DFT results

We ran PBEsol ΔSCF on r²SCAN geometries on the Ba–S complex (Ba_Hf–S_O) in monoclinic HfO2 (charge -2, on the O site with 3 Hf at 2.04 to 2.14 Å, atom: S with 4 Hf at 2.40 to 3.22 Å, 9 O at 2.63 to 3.07 Å and 1 Ba at 2.87 Å, part of the defect) (remark: such values missed their lab check, which had only other elements) and found that its S 2p BE shift referenced to the sulfur-on-oxygen defect with charge 0 is -0.58 eV.